First-principles data

## hexagonal YNi6Ge6 (P6/mmm, no. 191), (10-11) surface plane, 7.7 Å film
DFT (PBEsol) results
WF: 4.67 eV

## tetragonal LaYAgAl (P4mm, no. 99), (110) surface plane, 10.1 Å film
DFT (PBEsol) results
WF: 3.13 eV

## CaPdIn2, film, in (001) orientation,, about 8 Å thick
vdW-DF-cx results
WF: 3.92 eV

## cubic VMnAl2 (F-43m, no. 216), (110) surface plane, 4.1 Å film
DFT-LDA results
remark: doubtful
WF: 4.32 eV

## orthorhombic Ga (Cmcm, no. 63), (110) surface plane, 15.7 Å film
SOGGA results
WF: 3.99 eV
lab value: Ga (orthorhombic, Cmce): work function = 4.2 eV

## Nb2TiSe6, As substituting for Se (next to 1 Nb and 2 Ti) in a sheet, 1 in 18
DFT-LDA results
WF: 5.30 eV

## orthorhombic Y2Ni2Sn (Immm, no. 71), (010) surface plane, 11.1 Å film
DFT (PBEsol) results
WF: 3.94 eV

## L21 NbNi2Ga, (110) surface plane, 8.4 Å film
r2SCAN meta-GGA results
WF: 4.36 eV

## tetragonal Hf4FeGa (P4/mcc, no. 124), (110) surface plane, 9.0 Å film
HSE06 hybrid DFT results
WF: 3.21 eV

## tetragonal Ti3Sn (I4/mmm, no. 139), (100) surface plane, 4.0 Å film
DFT (PBEsol) results
WF: 3.91 eV

## tetragonal BaY4In5 (P4/mmm, no. 123), (110) surface plane, 5.3 Å film
WC results
WF: 2.72 eV

## Ta2Ru3Al (P4/mmm), (101) surface, 11.8 Å film
AM05 results
WF: 3.27 eV

## rhombohedral Ti2Cr2CN3 (R-3m, no. 166), (11-20) surface plane, 5.9 Å film
HSE06 hybrid DFT results
remark: doubtful
WF: 3.77 eV

## tetragonal ErMn2Si2 (I4/mmm, no. 139), (100) surface plane, 3.8 Å film
r2SCAN meta-GGA results
WF: 4.07 eV

## ZrCu2Si2 (I4/mmm), (100) surface, 11.2 Å film
DFT (PBEsol) results
WF: 4.69 eV

## orthorhombic Mo3CoNi2Si3 (Imm2, no. 44), (100) surface plane, 3.7 Å film
DFT (PBEsol) results
WF: 4.62 eV

## orthorhombic Ru3Rh (Imm2, no. 44), (100) surface plane, 6.7 Å film
DFT (PBEsol) results
WF: 4.59 eV

## Ta2VFe (P4/mmm), (110) surface, 6.5 Å film
MGGAC results
remark: doubtful
WF: 4.75 eV

## orthorhombic La2Cu2O5 (Pbam, no. 55), (010) surface plane, 15.6 Å film
r2SCAN meta-GGA results
WF: 4.03 eV

## hexagonal SrPtGa (P-6m2, no. 187), (11-20) surface plane, 4.3 Å film
DFT (PBEsol) results
WF: 3.06 eV

## WSnS2Te2 (Cm), sheet, 3 layers
rVV10 results
remark: doubtful
WF: 5.36 eV

## Ag7Cu (Cmmm), (100) surface, 11.7 Å film
DFT (PBEsol) results
WF: 4.33 eV

## orthorhombic HfPdSb (Pnma, no. 62), (010) surface plane, 4.4 Å film
MS-PBEl results
WF: 4.10 eV

## orthorhombic Hf3RhCo2 (Cmmm, no. 65), (100) surface plane, 6.7 Å film
DFT (PBEsol) results
WF: 4.13 eV